{"formula": "Al(CH₃CH(CH₂)CH₃)2Cl/Ni₂Al₃(101̄1) (Al-terminated)", "xc": "detailed balance with unit sticking on r²SCAN+rVV10//rev-vdW-DF2", "remark": "the same calculation in rev-vdW-DF2 missed its lab check on binding energies", "log₁₀ of the desorption rate coefficient in s⁻¹ at 200 °C": -3.5, "log₁₀ of the desorption rate coefficient in s⁻¹ at 300 °C": 0.3, "log₁₀ of the desorption rate coefficient in s⁻¹ at 400 °C": 2.9}
{"formula": "CH₃C(CH₂)CH₃ adspecies on the Al termination of NiAl(100)", "xc": "detailed balance with unit sticking on rev-vdW-DF2", "remark": "this method missed its lab check on binding energies", "log₁₀ of the desorption rate coefficient in s⁻¹ at 200 °C": 0.7, "log₁₀ of the desorption rate coefficient in s⁻¹ at 300 °C": 3.6, "log₁₀ of the desorption rate coefficient in s⁻¹ at 400 °C": 5.6}